Computed values

With r²SCAN+rVV10, we obtain for a surface O atom (bonded to Ga, and to Si of the adsorbate; 0.4 Å below the adsorbate-free surface's top heavy atom; one of 2 alike) beside the adsorbed product of the step O-H* + O-Si(SiCl3)Cl2* → (O)2Si(SiCl3)Cl* + HCl (earlier: Si2Cl6 binds at O-H and loses Cl as HCl; SiCl3 = trichlorosilyl) on amorphous InGaZnO4 surface with OH at an areal density of 6.9 nm⁻² (adsorbate coverage of 0.86 per nm²) (remark: one small patch, and a learned potential made the glass; the surface is metastable, as it has a lower form; the product may have lower forms) a bond length d(O-Ga) of 1.84 Å and an O(surface)-Si(adsorbate) bond distance of 1.60 Å.